DFT results

C14H14Cl2CdN2O (P-1, No. 2); rVV10 (remark: doubtful); electron band mass 2.96 m₀
Rb4CuAu3O8 (Cm), at 2 GPa; DFT-PBEsol; electron band mass 2.12 m₀
CaSe (R-3m); MVS; electron band mass 0.39 m₀
AuInS2 (P42/m, No. 84), +1% biaxial strain parallel to (001), zero out-of-plane strain; DFT-HSE06; electron band mass 1.13 m₀
PbZn3Se4 (R3m, No. 160); DFT-PBEsol; electron band mass 0.56 m₀
Pb3STe2 (Immm, No. 71), ε_biax = +3% in the (010) plane; mTASK (remark: doubtful); electron band mass 0.20 m₀
C8H6I4 (P-1); SCAN (remark: doubtful); electron band mass 5.03 m₀
Lu2SSe2 (Immm, No. 71), uniaxial [001] strain of +2%, laterally clamped; mTASK; electron band mass 0.44 m₀